At the PBEsol level, the Co impurity on the (100) surface of cubic Cu (space group Fm3̄m) (unreconstructed, with the step along [011], on the vicinal (9 -1 1) surface with terraces 11.4 Å wide, one Co per 7.6 Å of step, with Co in place of a top-layer Cu atom at the step's foot) shows a Co site moment, m(Co) of 1.4 Bohr magnetons.